Calculated properties

Within r²SCAN+rVV10, a surface Ru atom (bonded to 6 Al and 4 Ru, and to Cl of the adsorbate; 0.1 Å above the adsorbate-free surface's top heavy atom; one of 4 alike) beside intact adsorbed ZrCl4 on bare, unpassivated (110) RuAl (coverage 1.00 per nm²) is found to have a shortest Ru-Al bond distance of 2.57 Å, a longest Ru-Al bond distance of 2.61 Å, a smallest bond length d(Ru–Ru) of 2.97 Å, a maximum Ru–Ru bond length of 3.01 Å and a bond length between surface Ru and adsorbate Cl of 2.79 Å.